Calculated properties

| formula | system | functional | remark | result |
|---|---|---|---|---|
| amorphous In-Ga-Zn-O (In:Ga:Zn = 1:1:2) | O atom (bonded to 1 Ga and 3 Zn at 1.95 to 2.07 Å), defect-free, quenched sample 2 | r²SCAN | such values missed their lab check; a learned potential made the glass; the sign means little, as η is near 1 | quadrupole coupling C_Q of ¹⁷O 1.96 MHz; field-gradient asymmetry η 0.96 |
| amorphous InGaZnO4 | O atom (bonded to 2 In and 2 Zn; 3.16 Å from the defect) at an O vacancy holding one H (charge +1; as H on metal; the missing O was bonded to 1 In, 1 Ga and 1 Zn; nearest metals Zn at 2.0 Å, Ga at 2.0 Å, In at 2.5 Å, Ga at 2.7 Å and Ga at 3.1 Å) | LAK on r2SCAN geometries | such values missed their lab check; a learned potential made the glass; the sign means little, as η is near 1 | quadrupole coupling C_Q of ¹⁷O 1.47 MHz |
| amorphous In-Ga-Zn-O (In:Ga:Zn = 5:1:3) | O atom (bonded to 2 In and 2 Zn; 3.88 Å from the defect) at interstitial H (charge -1; as a hydroxyl; nearest metals Zn at 2.4 Å, Zn at 2.4 Å, In at 2.7 Å, In at 2.7 Å and Ga at 2.7 Å) | LAK on r2SCAN geometries | such values missed their lab check; a learned potential made the glass; it may ionize in a larger cell; metals trap two of the electrons, and in HSE06 such forms are almost never as stable as charge +1 | quadrupole coupling C_Q of ¹⁷O -2.13 MHz |
| amorphous In-Ga-Zn-O (In:Ga:Zn = 3:2:1) | O atom (bonded to 3 In; 3.19 Å from the defect) at an O vacancy (charge 0; the missing O was bonded to 2 In, 1 Ga and 1 Zn; nearest metals Zn at 1.7 Å, Ga at 1.7 Å, In at 2.6 Å, In at 3.0 Å and In at 3.7 Å) | r²SCAN | such values missed their lab check; a learned potential made the glass | quadrupole coupling C_Q of ¹⁷O 5.32 MHz; field-gradient asymmetry η 0.18 |
| amorphous In-Ga-Zn oxide (In:Ga:Zn = 1:2:1) | O atom (bonded to 1 In, 1 Ga and 1 Zn at 1.82 to 2.20 Å), defect-free, quenched sample 2 | HSE06 on r2SCAN geometries | such values missed their lab check; a learned potential made the glass | quadrupole coupling C_Q of ¹⁷O 5.41 MHz |
| amorphous In-Ga-Zn-O (In:Ga:Zn = 2:1:1) | O atom (bonded to 1 In and 3 Zn; to 1 In, 1 Ga and 2 Zn without the defect; 2.88 Å from the defect) at an O vacancy holding one H (charge -1; as H on metal; the missing O was bonded to 1 In, 1 Ga and 1 Zn; nearest metals Zn at 1.9 Å, In at 2.2 Å, Ga at 2.4 Å, Ga at 3.0 Å and Ga at 3.4 Å) | LAK on r2SCAN geometries | such values missed their lab check; a learned potential made the glass; metals trap two of the electrons, and in HSE06 such forms are almost never as stable as charge +1; includes a lasting rearrangement of the glass | quadrupole coupling C_Q of ¹⁷O 3.89 MHz |
| amorphous In-Ga-Zn oxide (In:Ga:Zn = 10:1:1) | O atom (bonded to 4 In; 2.69 Å from the defect) at an O vacancy (charge 0; the missing O was bonded to 3 In; nearest metals In at 1.7 Å, In at 2.1 Å, In at 2.1 Å, In at 3.1 Å and In at 3.6 Å) | r²SCAN | such values missed their lab check; a learned potential made the glass | quadrupole coupling C_Q of ¹⁷O 2.85 MHz; field-gradient asymmetry η 0.27 |
| amorphous In-Ga-Zn oxide (In:Ga:Zn = 5:1:6) | O atom (bonded to 2 In and 2 Zn; 3.90 Å from the defect) at interstitial H (charge -1; as a hydroxyl; nearest metals In at 2.6 Å, Zn at 2.6 Å, In at 2.7 Å, Zn at 2.7 Å and In at 2.8 Å) | LAK on r2SCAN geometries | such values missed their lab check; a learned potential made the glass; the structure isn't a minimum in HSE06; it may ionize in a larger cell; metals trap two of the electrons, and in HSE06 such forms are almost never as stable as charge +1 | quadrupole coupling C_Q of ¹⁷O -2.36 MHz |
| a-InGaO (In:Ga = 1:5) | O atom (bonded to 1 In and 2 Ga at 1.82 to 2.08 Å), defect-free, quenched sample 1 | LAK on r2SCAN geometries | such values missed their lab check; a learned potential made the glass | quadrupole coupling C_Q of ¹⁷O 4.45 MHz |
| amorphous In-Ga-Zn-O (In:Ga:Zn = 1:3:6) | O atom (bonded to 3 Ga; 2.71 Å from the defect) at interstitial H (charge -1; as a hydroxyl; nearest metals Zn at 2.5 Å, Zn at 2.6 Å, Zn at 2.7 Å, Ga at 2.8 Å and Ga at 2.8 Å) | r²SCAN | such values missed their lab check; a learned potential made the glass; metals trap two of the electrons, and in HSE06 such forms are almost never as stable as charge +1 | quadrupole coupling C_Q of ¹⁷O 5.82 MHz; field-gradient asymmetry η 0.18 |
| amorphous In-Ga-Zn-O (In:Ga:Zn = 3:1:2) | O atom (bonded to 2 In and 2 Zn at 2.05 to 2.16 Å), defect-free, quenched sample 7 | r2SCAN with semicore states | such values missed their lab check; a learned potential made the glass | quadrupole coupling C_Q of ¹⁷O -3.00 MHz |
| amorphous In-Ga-Zn-O (In:Ga:Zn = 1:1:4) | O atom (bonded to 1 Ga and 3 Zn; 3.33 Å from the defect) at an O vacancy holding one H (charge -1; as H on metal; the missing O was bonded to 4 Zn; nearest metals Zn at 1.5 Å, Zn at 1.7 Å, In at 2.1 Å, Zn at 2.7 Å and Zn at 3.3 Å) | LAK on r2SCAN geometries | such values missed their lab check; a learned potential made the glass; it may ionize in a larger cell; metals trap two of the electrons, and in HSE06 such forms are almost never as stable as charge +1 | quadrupole coupling C_Q of ¹⁷O 2.71 MHz |
| amorphous In-Ga-Zn-O (In:Ga:Zn = 2:3:1) | O atom (bonded to 1 In, 2 Ga and 1 Zn at 1.85 to 2.15 Å), defect-free, quenched sample 1 | HSE06 on r2SCAN geometries | such values missed their lab check; a learned potential made the glass | quadrupole coupling C_Q of ¹⁷O 2.86 MHz |
| amorphous In-Ga-Zn-O (In:Ga:Zn = 1:4:1) | O atom (bonded to 2 Ga and 1 Zn; 3.19 Å from the defect) at an O vacancy (charge 0; the missing O was bonded to 3 Ga; nearest metals Ga at 1.6 Å, Ga at 1.7 Å, Ga at 2.4 Å, Ga at 2.8 Å and Ga at 3.2 Å) | LAK on r2SCAN geometries | such values missed their lab check; a learned potential made the glass | quadrupole coupling C_Q of ¹⁷O 3.22 MHz |
| amorphous In-Ga-Zn oxide (In:Ga:Zn = 3:1:1) | O atom (bonded to 3 In and 1 Zn at 2.01 to 2.47 Å), defect-free, quenched sample 3 | r2SCAN with semicore states | such values missed their lab check; a learned potential made the glass | quadrupole coupling C_Q of ¹⁷O -1.89 MHz |
| a-Ga<sub>2</sub>O<sub>3</sub> | O atom (bonded to 3 Ga; 2.89 Å from the defect) at an O vacancy holding one H (charge +1; as H on metal; the missing O was bonded to 3 Ga; nearest metals Ga at 1.9 Å, Ga at 2.2 Å, Ga at 2.3 Å, Ga at 3.3 Å and Ga at 3.7 Å) | LAK on r2SCAN geometries | such values missed their lab check; a learned potential made the glass | quadrupole coupling C_Q of ¹⁷O 5.33 MHz |
| a-In<sub>2</sub>O<sub>3</sub> | O atom (bonded to 4 In at 2.09 to 2.31 Å) (the lower in coupling of 2 such), defect-free, quenched sample 3 | r2SCAN with semicore states | such values missed their lab check; a learned potential made the glass; the sign means little, as η is near 1 | quadrupole coupling C_Q of ¹⁷O -3.78 MHz |
| a-InZnO (In:Zn = 1:3) | O atom (bonded to 3 In and 1 Zn; 3.42 Å from the defect) at an O vacancy holding one H (charge +1; as H on metal; the missing O was bonded to 2 In and 2 Zn; nearest metals Zn at 1.8 Å, In at 2.2 Å, In at 2.4 Å, Zn at 2.6 Å and Zn at 3.0 Å) | HSE06 on r2SCAN geometries | such values missed their lab check; a learned potential made the glass | quadrupole coupling C_Q of ¹⁷O 2.01 MHz |
| amorphous In-Ga-Zn-O (In:Ga:Zn = 2:1:3) | O atom (bonded to 3 In and 1 Zn at 2.00 to 2.46 Å), defect-free, quenched sample 1 | LAK on r2SCAN geometries | such values missed their lab check; a learned potential made the glass | quadrupole coupling C_Q of ¹⁷O 3.89 MHz |
| amorphous In-Ga-Zn-O (In:Ga:Zn = 4:1:1) | O atom (bonded to 3 In and 1 Ga; 3.92 Å from the defect) at an O vacancy holding one H (charge -1; as H on metal; the missing O was bonded to 3 In and 1 Ga; nearest metals In at 1.6 Å, In at 1.7 Å, In at 2.5 Å, In at 3.3 Å and In at 3.4 Å) | r²SCAN | such values missed their lab check; a learned potential made the glass; it may ionize in a larger cell; metals trap two of the electrons, and in HSE06 such forms are almost never as stable as charge +1 | quadrupole coupling C_Q of ¹⁷O 3.84 MHz; field-gradient asymmetry η 0.41 |
| amorphous In-Ga-Zn-O (In:Ga:Zn = 1:3:2) | O atom (bonded to 2 Ga and 1 Zn; 3.89 Å from the defect) at an O vacancy holding one H (charge +1; as H on metal; the missing O was bonded to 2 Ga and 1 Zn; nearest metals Ga at 2.0 Å, Ga at 2.0 Å, Zn at 2.9 Å, Ga at 3.2 Å and Ga at 3.3 Å) | HSE06 on r2SCAN geometries | such values missed their lab check; a learned potential made the glass | quadrupole coupling C_Q of ¹⁷O 4.12 MHz |
| amorphous In-Ga-Zn-O (In:Ga:Zn = 2:1:2) | O atom (bonded to 2 In, 1 Ga and 1 Zn; 3.20 Å from the defect) at an O vacancy (charge 0; the missing O was bonded to 2 In, 1 Ga and 1 Zn; nearest metals Zn at 1.5 Å, In at 1.9 Å, Ga at 2.5 Å, In at 2.6 Å and Zn at 3.1 Å) | HSE06 on r2SCAN geometries | such values missed their lab check; a learned potential made the glass | quadrupole coupling C_Q of ¹⁷O -2.14 MHz |
| amorphous Ga-Zn oxide (Ga:Zn = 1:5) | O atom (bonded to 4 Zn at 1.95 to 2.08 Å), defect-free, quenched sample 2 | HSE06 on r2SCAN geometries | such values missed their lab check; a learned potential made the glass; the sign means little, as η is near 1 | quadrupole coupling C_Q of ¹⁷O 2.81 MHz |
| a-InGaO (In:Ga = 2:1) | O atom (bonded to 1 In and 2 Ga; to 2 In and 2 Ga without the defect; 2.77 Å from the defect) at an O vacancy holding one H (charge +1; as H on metal; the missing O was bonded to 2 In and 1 Ga; nearest metals In at 2.0 Å, In at 2.1 Å, Ga at 2.8 Å, In at 3.1 Å and Ga at 3.2 Å) | HSE06 on r2SCAN geometries | such values missed their lab check; a learned potential made the glass; includes a lasting rearrangement of the glass; the sign means little, as η is near 1 | quadrupole coupling C_Q of ¹⁷O 5.49 MHz |
| a-InZnO (In:Zn = 1:5) | O atom (bonded to 1 In and 3 Zn; 2.73 Å from the defect) at an O vacancy holding two H (charge 0; as two H on metals; the missing O was bonded to 1 In and 3 Zn; nearest metals Zn at 2.0 Å, Zn at 2.1 Å, In at 2.4 Å, Zn at 2.6 Å and Zn at 2.6 Å) | HSE06 on r2SCAN geometries | such values missed their lab check; a learned potential made the glass | quadrupole coupling C_Q of ¹⁷O 2.35 MHz |